Computed values

compound	space group	functional	bulk modulus K [GPa]
LaIn₂	P6/mmm, no. 191	DFT (r2SCAN)	56
Li3VO4	Pmn21	r2SCAN+rVV10	72